DFT results

We ran DFT-PBEsol on Ni4Co2FeMn (C2/m) (uniaxially strained by -3.6% along [001]) and found that its net magnetization is 1.29 μB per atom.
When cubic perovskite cesium calcium fluoride (Pm-3m) is calculated with DFT-r2SCAN (remark: doubtful), the directionally averaged hole effective mass (harmonic mean) is 3.588 m0.